1. a-As2Se3, reaction As-As + H2O → As-OH + H-As of one molecule with one As-As bond, at one 2.52 Å bond picked for a low transition state, with the attacked As bonded to 2 Se and 1 As, and the leaving As to 2 Se and 1 As at angles of 86° and 96° to the bond, at the transition state: r²SCAN+rVV10 (remark: a learned potential made the glass; other bonds change too; the highest of 2 saddles) Bader atomic charge Q of the attacked arsenic centre 0.84 e, Bader charge q(As) of the leaving atom 0.16 e, q_Bader(O of the molecule) -1.15 e, QTAIM charge of the transferred H atom 0.35 e